Simulation summary

Formula & System & Theory & Remark & q_Si (IAO, ground state) [e] \\
\hline
SiO$_2$ on (001)-oriented Si with 1.5% compressive biaxial strain applied & Si atom (bonded to 1 O at 1.63 Å and 2 Si at 2.31 Å; 0.0 Å from the defect's centre; 0.8 Å into the Si from the interface) at a Si dangling bond (backed by two Si and one O) (charge 0; spin moment 1 μB; 0.8 Å into the Si from the interface) in a stack & HSE06 & one small model of the interface & 0.55 \\